First-principles data

r²SCAN + T-matrix and Boltzmann transport gives an aluminum atom occupying a tin lattice site in rutile SnO$_{2}$ [No. 136] (neutral, 1 unpaired electron, 1e20 defects/cm³, averaged over directions) (remark: this method missed its lab check; leaves out scattering by the defect's spin or reorientation; sensitive to a small gap between the defect's levels) a reduction in lattice thermal conductivity at 300 K of 32 % and a defect contribution to the thermal resistivity at 300 K of 9.8 m K/kW.
ωB97M-V/SMD//B3LYP-D4 gives the aqueous cleavage of the Si-N bond of Si(OSiH3)3-NHSiH3 (a cluster model of silicon oxynitride) by HO2⁻ (keeping its O-O bond) (3 further explicit waters, etchant at 1 mol/L, associative path) (remark: this method missed its lab check) a relative electronic energy of TS1 (Si–O bond forming, separated reactants = 0) of -47.5 kJ/mol, a relative electronic energy of the first intermediate (adduct, separated reactants = 0) of -83.0 kJ/mol, an E$_{el}$(TS2, H transfer) − E$_{el}$(separated reactants) of -39.5 kJ/mol, an INT2 (adduct) electronic energy relative to infinitely separated reactants of -49.0 kJ/mol, an electronic energy of the silicon–nitrogen bond cleavage transition state (TS3) referenced to the infinitely separated reactants of -37.3 kJ/mol and an electronic energy ΔE of the product complex referenced to the free reactants of -105.0 kJ/mol.